First-principles data

trigonal ordered PtS₀.₅Se₁.₅ [#164] by rVV10 => enthalpy of formation -0.38 eV/atom
cubic Ir₄YMg [#216] by DFT-LDA (remark: doubtful: it includes the strain energy of another functional's geometry) => enthalpy of formation -0.50 eV/atom
tetragonal Al₃AgAs₂Se₂ [#115] by DFT (r2SCAN) => enthalpy of formation -0.67 eV/atom
NaK2Cl3 [I4/mmm] by DFT (PBEsol) => enthalpy of formation -1.92 eV/atom
trigonal MoTaSSe₃ [#156] by RPA@r²SCAN => enthalpy of formation -0.87 eV/atom
Sr2MgZn [P4mm] by PET-OMAD-S (machine-learned potential) => enthalpy of formation -0.03 eV/atom
BSe [P63mc] by r²SCAN+rVV10 => enthalpy of formation 0.72 eV/atom
tetragonal zinc aluminum selenide [#121] by WC (remark: doubtful: it includes the strain energy of another functional's geometry) => enthalpy of formation -0.80 eV/atom
tetragonal ZnCuZrSc [#99] by hybrid DFT (HSE06) (remark: doubtful: it includes the strain energy of another functional's geometry) => enthalpy of formation -0.25 eV/atom
BaCaC2O6 [P21/m] by MACE-MPA-0+D3(BJ) (machine-learned potential) => enthalpy of formation -2.50 eV/atom
tetragonal Cu₃Ti₅ [#123] by hybrid DFT (HSE06) => enthalpy of formation -0.06 eV/atom
tetragonal Zn₂GeSiN₄ [#82] by DFT-LDA => enthalpy of formation -0.86 eV/atom